amorphous SiCN:H dielectric whose H atomic fraction is 21% (represented by Si46N32C26H28), one H2O molecule, at one cell's bottleneck, in a ring of 4 Si, 3 C and 1 N atoms, centred 1.4 Å from the nearest atom of the undisturbed glass, closest contact H to C 1.51 Å by rev-vdW-DF2 on r2SCAN+rVV10 geometries (remark: not checked against measurements; the glass is a bond-switching model; for the intact gas, which may also react with the glass; a lower path may be missing) → gas permeation barrier, taken as the maximum insertion energy along the easiest path through the glass with respect to the free gas 5.17 eV, migration energy Em (deepest site to the peak of the lowest-barrier path across the glass) 5.67 eV
neutral He atom interacting with a neutral Y atom in vacuum, lowest electronic state found, relative to the separate atoms by scalar-relativistic r2SCAN (remark: not checked against measurements) → interaction energy ΔE_int at 0.3 Å 705.7 eV, interaction energy ΔE_int at 0.35 Å 510.6 eV, interaction energy ΔE_int at 0.4 Å 377.1 eV, interaction energy ΔE_int at 0.45 Å 281.3 eV, interaction energy ΔE_int at 0.5 Å 211.8 eV, interaction energy ΔE_int at 0.6 Å 124.5 eV
the reaction Ir(CH2CHCH2)2(CH2CCH2)* → Ir(CH2CHCH2)2* + CH2CCH2* on Si-terminated IrSi(011) (axes b < a < c) by RPBE//rev-vdW-DF2 (remark: this method puts whole depositions too far uphill) → reaction energy at infinite separation of the adsorbed species -0.11 eV
aq. reaction producing CH3OH + SiF(OH)3 from HF + Si(OH)3(CH2OH), undissociated molecules at 1 mol/L in pure water, no explicit solvent by ωB97M-V/C-PCM//B3LYP-D4 (remark: checked against only a few measurements) → G(products) − G(reactants) at 25 °C -155.8 kJ/mol
non-crystalline Al2O3 carrying 7.2 OH per nm² of surface, surface O atom (bonded to H and 2 Al; donating an H bond to Cl; 2.4 Å below the adsorbate-free surface's top heavy atom) beside intact adsorbed Si(nPr)Cl3, coverage 0.90 per nm² by r2SCAN on r2SCAN+rVV10 geometries (remark: one small patch, and a learned potential made the glass; the surface is metastable, as it has a lower form; at best metastable, as a reacted form is lower; a bond of the surface opens) → Bader atomic charge q(O) in the electronic ground state -1.53 e, Bader charge on core-ionised O, counting the hole's positive charge -0.91 e
TaN(10-11) surface reaction TaBr4* → TaBr3* + Br* (ε phase, N-terminated slab) by harmonic transition-state theory on optB88-vdW//rev-vdW-DF2 (remark: the same calculation in rev-vdW-DF2 missed its lab check on barriers) → log10(k1/s⁻¹), forward step, T = 200 °C 9.9, log10(k1/s⁻¹), forward step, T = 300 °C 10.4, log10(k1/s⁻¹), forward step, T = 400 °C 10.7, log₁₀(k_−1/s⁻¹), reverse step, per site with θ = 1 for each reacting adsorbate, T = 300 °C 3.7
a-InGaZnO4 (cooling rate 270 K/ps), Zn atom (bonded to 4 O at 1.90 to 2.08 Å), defect-free, quenched sample 6 by r2SCAN with semicore states (remark: such values missed their lab check; a learned potential made the glass; the sign means little, as η is near 1) → ⁶⁷Zn quadrupolar coupling constant C_Q 29.3 MHz
amorphous oxide with a metal composition of In:Ga:Zn = 3:2:1, O atom (neighbours Ga at 1.83 Å (which has 4 O), In at 2.05 Å (5 O), In at 2.14 Å (6 O)), defect-free, quenched sample 1 by HSE06 ΔSCF on r2SCAN geometries (remark: not checked against measurements; a learned potential made the glass) → ΔBE(O 1s) relative to the O mean in the defect-free film 0.10 eV
the aqueous reaction H2O2 + GeF(SiH3)3 → H2O + GeF(SiH3)2(OSiH3), undissociated molecules at 1 mol/L in pure water, no explicit solvent by ωB97M-V/SMD//B3LYP-D4 (remark: checked against only a few measurements) → G(products) − G(reactants) at 25 °C -439.1 kJ/mol, change in electronic energy on reaction -454.3 kJ/mol
Be [P63/mmc, No. 194], mode I cleavage on (11-20), with a stepped cut in a cell of 3.57 × 7.84 Å by PBEsol on rescaled r2SCAN geometries (remark: not checked against measurements) → ideal work of separation to form two relaxed surfaces in the most favorable configuration found with r2SCAN 4.65 J/m^2
a-GaZnO (Ga:Zn = 1:5), O atom (neighbours Zn at 1.87 Å (which has 4 O), Zn at 1.93 Å (4 O), Zn at 1.97 Å (4 O); 3.6 Å from the defect) at interstitial H (charge 0; as H on metal; nearest metals Zn at 1.7 Å, Zn at 1.7 Å, Ga at 2.9 Å, Zn at 3.0 Å and Zn at 3.1 Å) by r²SCAN (remark: a learned potential made the glass; the structure isn't a minimum in HSE06; this form is never the stable one in HSE06) → one-third of the trace of the ¹⁷O hyperfine tensor -14.9 MHz, smallest-magnitude ¹⁷O A-tensor principal component -0.3 MHz, principal value of A(¹⁷O) with the second-largest magnitude -0.5 MHz, largest-magnitude ¹⁷O A-tensor principal component -43.9 MHz
monoclinic O2Zr, O vacancy (V_O), charge -1, spin 1/2, on the O site with 4 Zr at a mean 2.21 Å, about C1 symmetry, nucleus: Zr with 7 O at 2.05 to 2.29 Å, 5.81 Å from the atom with the most spin by r2SCAN on HSE06 geometries (remark: hardly checked against measurements for such a metal; much of the isotropic part may be the PAW potential's error; the isotropic part is numerically unsure by about 3 MHz; the orbital term is left out, and may be large; the isotropic part lacks core polarization; in a test radical the isotropic part was over 25% off the all-electron value) → isotropic hyperfine parameter a for zirconium-91 -8.58 MHz
neutral As atom interacting with a neutral Te atom in vacuum, lowest electronic state found, spin-unrestricted by scalar-relativistic r2SCAN → spin-squared expectation value ⟨S²⟩ at 0.8 Å 0.78, spin-squared expectation value ⟨S²⟩ at 0.9 Å 0.77, spin-squared expectation value ⟨S²⟩ at 1 Å 0.76, spin-squared expectation value ⟨S²⟩ at 1.1 Å 0.76, spin-squared expectation value ⟨S²⟩ at 1.2 Å 0.76, spin-squared expectation value ⟨S²⟩ at 1.3 Å 0.76
gas-phase dissociative ionization e⁻ + SiH3(iBu) → SiH3 + iBu⁺ (rearranged) + 2 e⁻ by B2GP-PLYP-D3(BJ)//ωB97X-D3(BJ) (remark: not checked against measurements) → thermodynamic threshold (T = 0 K) 10.01 eV
dehydrated amorphous SiO2 with strained, exposed Si sites and 1.4 free OH/nm², Hf atom (in C11H13Hf; bonded to 11 C, and to O of the surface) of reacted HfCp2Me2 (split into C11H13Hf (on O) and CH3 (on Si)), coverage 0.69 per nm² by r2SCAN ΔSCF on r2SCAN+rVV10 geometries (remark: not checked against measurements; one small patch, and a learned potential made the glass; the surface is metastable, as it has a lower form; other products may be lower; less sure for a transition metal in a compound) → core-level Hf 4f7/2 binding-energy shift (relative to Hf bonded to 12 C in gaseous HfCp2Me2) 0.42 eV, initial-state part of the Hf 4f7/2 shift (relative to Hf bonded to 12 C in gaseous HfCp2Me2) 0.93 eV, final-state (screening) part of the Hf 4f7/2 shift (relative to Hf bonded to 12 C in gaseous HfCp2Me2) -0.51 eV
Ti2PbC [P63/mmc] by r²SCAN (remark: not checked against measurements) → ρλ along the a axis at constant λ 9.60 ×10⁻¹⁶ Ω m², (ρ₀λ)_c, constant mean free path 35.2 ×10⁻¹⁶ Ω m², direction-averaged ρ₀λ product (constant mean free path approximation) 12.7 ×10⁻¹⁶ Ω m²
gas-phase reaction e + SiHCl2I → SiHClI + Cl⁺ + 2e by CCSD(T)//ωB97X-D3(BJ) (remark: not checked against measurements) → thermodynamic threshold (T = 0 K) 17.49 eV
reaction Ir(EtCp)(chd)(g) + 9/4 (CH3)3CNH2(g) → Ir(s) + 79/8 C2H4(g) + 9/4 HCN(g), chd: 1,3-cyclohexadiene by ωB97M-V with measured sublimation enthalpies (remark: this method missed its lab check) → reaction enthalpy at 298 K 9.65 eV
amorphous oxide with a metal composition of In:Ga:Zn = 5:1:6, Zn atom (neighbours O at 1.90, 1.92 and 1.94 Å; nearest metal Ga at 2.69 Å; 5.12 Å from the defect) at an O vacancy holding one H (charge 0; as H on metal; the missing O was bonded to 3 In and 1 Ga; nearest metals In at 2.2 Å, Ga at 2.5 Å, In at 2.7 Å, In at 2.9 Å and Zn at 3.4 Å) by HSE06 on r2SCAN geometries (remark: not checked against measurements; a learned potential made the glass; it may ionize in a larger cell; the isotropic part lacks core polarization; this form is never the stable one in HSE06) → ⁶⁷Zn Fermi contact coupling constant 151 MHz, ⁶⁷Zn hyperfine principal value (smallest in magnitude) 139 MHz, principal ⁶⁷Zn hyperfine coupling constant of intermediate magnitude 141 MHz, largest-magnitude principal value of the ⁶⁷Zn hyperfine tensor 173 MHz
EI fragmentation PtBr(CO)2 + e⁻ → [CO]⁺ + PtBr(CO) + 2e⁻ (gas phase) by B2GP-PLYP-D3(BJ)//ωB97X-D3(BJ) (remark: not checked against measurements) → thermodynamic threshold (T = 0 K) 15.17 eV
a-InGaO (In:Ga = 2:1), O atom (bonded to 4 In; to 3 In without the defect; 3.86 Å from the defect) at an O vacancy (charge 0; the missing O was bonded to 1 In and 2 Ga; nearest metals Ga at 2.0 Å, In at 2.1 Å, Ga at 2.3 Å, In at 2.4 Å and In at 3.2 Å) by r²SCAN (remark: not checked against measurements; a learned potential made the glass; with the core hole its sign may differ) → O 1s XPS binding energy shift (initial-state approximation) referenced to the mean of all O sites in the defect-free film 0.61 eV, initial-state O 1s core-level binding energy shift relative to the same atom in the defect-free structure 0.30 eV
electron-impact fragmentation of PdO(OH) gas into the cation Pd(OH)⁺ and the atomic anion O⁻ by r2SCAN-D4//ωB97X-D3(BJ) (remark: not checked against measurements) → thermodynamic threshold (T = 0 K) 10.75 eV
amorphous WO3 with an OH density of 4.1 nm⁻², as a model of native W oxide, reaction O-H* + Ru(tmm)(CO)3 → O-Ru(CO)3(tmm·H)* (Ru(tmm)(CO)3 = tricarbonyl(trimethylenemethane)ruthenium) at a full inhibitor layer of (dimethylamino)trimethylsilane (bound by SiMe3(NMe2) + H* → SiC3H9* + C2H7N; 2.7 per nm²), less one molecule per cell,, 1.46 nm² cell, gas at 10 Pa by transition-state theory on HSE06-D3(BJ)//r2SCAN+rVV10 (remark: not checked against measurements; a higher saddle may lie on the way; no saddle was found; one patch of a glass that a learned potential made; the product can fall back, so it assumes a further step that takes 1 s; the products lie above the transition state; with estimated vibrations) → log10(r_net / s⁻¹) per site at 150 °C, competing reactions neglected -30.9, log10(r_net / s⁻¹) per site at 250 °C, competing reactions neglected -27.7, log10(r_net / s⁻¹) per site at 350 °C, competing reactions neglected -25.5
bixbyite In2O3, O–O defect pair (O_i–O_i), in its lowest form at each charge by HSE06 (remark: the pair may not be bound; not checked against measurements) → defect relaxation volume in charge state +2 at EF = E_VBM 18.2 Å^3, relaxation volume ΔV_rel of the +2 charge state, Fermi energy at the conduction band edge 30.1 Å^3, lowest (most negative or least positive) strain derivative of the formation energy among defect orientations, (001) biaxial tension, charge state +2, Fermi level at the valence band maximum -250 meV/%, biaxial strain coefficient of the defect formation energy ((001) plane, tensile positive), highest value over all orientations, charge state +2, Fermi energy at the valence-band edge -115 meV/%, lowest slope of formation energy vs. tensile strain among defect orientations, uniaxial stress along [110], charge +2, Fermi level at the valence band maximum -129 meV/%, max. dE_f/dε over orientations (uniaxial stress ∥ [110], tensile ε > 0, q = +2, EF = E_VBM) -7 meV/%
hydroxylated monoclinic HfO2(001), with 7.6 bridging OH per nm², band of the O-H stretch of OH bonded to two Hf (4 modes per cell) at the reacting site before the step O-H* + HfCl4 → O-HfCl3* + HCl, 1.1 nm² cell by PBEsol → mean length of the bonds involved in the stretch 0.971 Å
elementary step *NiO(Me-amd) → *Ni(Me-amd) + *O over Ni(111), Me-amd: N,N'-dimethylacetamidinate by harmonic transition-state theory on r2SCAN+rVV10//rev-vdW-DF2 (remark: the same calculation in rev-vdW-DF2 missed its lab check on barriers) → log10(k1/s⁻¹), forward step, T = 200 °C 8.3, log10(k1/s⁻¹), forward step, T = 300 °C 9.1, log10(k1/s⁻¹), forward step, T = 400 °C 9.7, log₁₀(k_−1/s⁻¹), reverse step, per site with θ = 1 for each reacting adsorbate, T = 300 °C 11.6
Cu(111) (clean surface), reaction C5H7O2* + H2 → Hacac + H* at a full inhibitor layer of acetylacetone (enol) (bound by Hacac → C5H7O2* + ½ H2; 2.7 per nm²), 1.48 nm² cell, gas at 10 Pa by transition-state theory on optB88-vdW//r2SCAN+rVV10 (remark: r2SCAN+rVV10 missed its lab check on layers' densities and losses) → log10(r_net / s⁻¹) per site at 150 °C, competing reactions neglected -4.4, log10(r_net / s⁻¹) per site at 250 °C, competing reactions neglected -3.1, log10(r_net / s⁻¹) per site at 350 °C, competing reactions neglected -2.2, log10(r_net / s⁻¹) per site at 450 °C, competing reactions neglected -1.5
non-crystalline TiO2 with 4.1 surface OH groups per square nanometer, reaction O-H* + MoO2Cl2 → O-MoO2Cl* + HCl at a full inhibitor layer of 3-hexyne (bound by hexyne + H* → C6H11*; 2.7 per nm²), 1.46 nm² cell, gas at 10 Pa by transition-state theory on rev-vdW-DF2//r2SCAN+rVV10 (remark: not checked against measurements; an unconfirmed saddle; one patch of a glass that a learned potential made; the separated products may be too high; with estimated vibrations) → log10(r_net / s⁻¹) per site at 250 °C, competing reactions neglected 1.6, log10(r_net / s⁻¹) per site at 400 °C, competing reactions neglected 1.5, log10(r_net / s⁻¹) per site at 550 °C, competing reactions neglected 1.4
pristine TiN(100), tricarbonyl(trimethylenemethane)ruthenium adsorbed on a full inhibitor layer of pyrrole (bound by pyrrole → C4H4N* + ½ H2; 3.9 per nm²), less one molecule per cell,, 1.78 nm² cell, gas at 10 Pa by transition-state theory on optB88-vdW//r2SCAN+rVV10 (remark: not checked against measurements; the inhibitors move aside, over an unknown barrier; with estimated vibrations) → base-10 logarithm of the equilibrium fractional coverage of the intact adsorbate at 250 °C, without reactions -2.0
SiH4 on Ru(0001) precovered with 0.25 ML O in hcp sites, (2×2) cell, coverage 0.99 per nm², reacted: split into SiH2 (on Ru) and 2 × H (on Ru), 2 Si-H bonds opened by RPBE → shortest Si(adsorbate)-Ru(surface) bond length 2.35 Å
diamond cubic Si, substitutional Cd impurity (Cd_Si), charge -1, spin 1/2, about Cs symmetry, nucleus: Cd with 4 Si at 2.48 to 2.61 Å, part of the defect, 2.61 Å from the atom with the most spin by PBEsol on HSE06 geometries (remark: sensitive to the k-mesh; the isotropic part lacks core polarization) → A_iso(¹¹¹Cd) 32.0 MHz, axial part (A∥ − a_iso)/2 of the cadmium-111 hyperfine interaction -55.8 MHz
wurtzite GaN with Be on 18.8% of the cation sites and compensating vacancies on 6.25% of the N sites, stress-free, one quasi-random Ga39Be9N45 cell by PBEsol (remark: not checked against measurements) → open-circuit longitudinal sound velocity along the c axis 7.88 km s⁻¹